Calculated properties

[DD-PBE0] a-In-Ge-O (In:Ge = 5:1) containing an H_i defect, number of atoms: 155, sample index: 2, Fermi level: CBM, reference: ½H2 (remark: a learned potential made the glass; not checked against measurements; includes a lasting rearrangement of the glass): defect formation energy at the lowest-energy site (q = -1, OH beside two trapped electrons) = -0.29 eV
[harmonic transition-state theory on RPBE//rev-vdW-DF2] the reaction Mo((CH3)3CN)2Cl2* → Mo((CH3)3CN)Cl2* + (CH3)3CN* on Mo(110) precovered with 11.4 H per nm², 1.75 nm² cell (remark: may be too fast, as any rise to the separated fragments isn't counted): log10(k1/s⁻¹), forward step, T = 200 °C = 2.0, log10(k1/s⁻¹), forward step, T = 300 °C = 3.7, log10(k1/s⁻¹), forward step, T = 400 °C = 4.9, log10 of the reactive sticking coefficient at 300 °C, neglecting site blocking by the layer = -10.0
[PBEsol on r²SCAN+rVV10 geometries] freestanding (110)-oriented tetragonal HfO2 (P42/nmc) thin film with a thickness of 2 cation layers, orientation given for a 3.6 × 3.6 × 5.2 Å bulk cell, uncapped film at its equilibrium in-plane lattice constants, areas referred to the as-cut film (remark: not checked against measurements; the film left that phase as it relaxed, and what it became depends on the search): surface excess energy per unit area relative to the parent crystal, averaged over both sides = 0.695 J/m^2, energy above the bulk monoclinic (P21/c) polymorph = 699.1 meV per cation, unsigned vacuum potential jump ΔV_vac between opposite faces = 0.00 eV
[DFT-HSE06] alpha-Al2O3 in R-3c, interstitial Ni, net spin 0 μB at charge 0 and 1 μB at charge -1 (remark: one charge is never the lowest (negative U)): (0/-) level relative to the valence band maximum = 8.01 eV, (0/-) level's depth below the conduction band minimum = 0.10 eV
[DFT-PBEsol] amorphous InGaZnO4 with a surface OH density of 6.9 nm⁻², band of the bend of OH bonded to two Zn (mixed with the bend of OH bonded to Ga and In; the lower in wavenumber of 2 such; one mode per cell) at the reacting site after the step O-SiH3* + H2O → O-SiH2(OH)* + H2 (earlier: SiH3(NiPr2) binds at O-H and loses NiPr2 as HNiPr2), A_cell = 1.2 nm² (remark: not checked against measurements; one small patch, and a learned potential made the glass; the product may have lower forms): IR intensity per cell with the field normal to the surface = 2.0 km/mol
[r²SCAN+rVV10] silanol-terminated SiO2 (α-cristobalite, (101) face) with 4.9 single ≡Si–OH sites per nm², N atom (in a molecule with no bond to the surface; bonded to H and 2 C; accepting an H bond from O) of intact adsorbed HNEt2, adsorbed at an areal density of 0.61/nm² (remark: at best metastable, as a reacted form is lower): d_N-H = 1.02 Å, d_N-C = 1.47 Å, accepted H-bond length (H···acceptor, O donor) = 1.58 Å, z coordinate relative to the highest non-hydrogen atom of the slab without adsorbate = 1.7 Å
[r²SCAN on r²SCAN+rVV10 geometries] TiN(100) (clean surface), Cl atom (in CH3Cl2Si; bonded to Si, and to Ti of the surface; one of 2 alike) of reacted SiMeCl3 (split into CH3Cl2Si (on Ti) and Cl (on Ti)), adsorbed at an areal density of 0.86/nm² (remark: other products may be lower): ground-state partial charge on Cl from Bader analysis = -0.76 e, final-state partial charge on Cl from Bader analysis, including the charge of the core hole = -0.07 e, increase in the adsorbate's Bader electron population with the core hole (an overestimate of the charge transfer) = 0.45, spread of initial-state Cl 2p3/2 binding-energy shifts over like sites (maximum minus minimum) = 0.06 eV
[r²SCAN+rVV10//rev-vdW-DF2] cleavage of hydrogen from surface-bound CH3CH2CH3, with CH3CHCH3 and H both staying adsorbed, on NiAl(100) terminated by aluminum (remark: the same calculation in rev-vdW-DF2 missed its lab check): energy barrier for the surface reaction from the adsorbed initial state = 0.92 eV, Ea,app (from the gas-phase reactant) = 0.65 eV